crystal & space group & case & method & remark & highest long-lived on-site d-electron moment in the paramagnetic (PM) phase [μB] & largest instantaneous d-electron local moment [μB] \\
\hline
Cr1 Se8 V3 & R-3m & - & PBEsol+DMFT & - & 2.765 & 3.112 \\
F1 Mn1 O3 Sr2 & P4/nmm & (100) slab, 3.8 Å slab & PBEsol+DMFT & not the ground state & 3.878 & 3.962 \\
cubic perovskite SrFeO3 & Pm-3m & scandium atom occupying a strontium lattice site (Sc_Sr), 1 of 7 replaced & PBEsol+DMFT & - & 3.786 & 3.941 \\
Co3 Pt1 Sc2 & R-3m & neutral scandium vacancy (V_Sc), 24-atom supercell & PBEsol+DMFT & - & 0.455 & 1.512 \\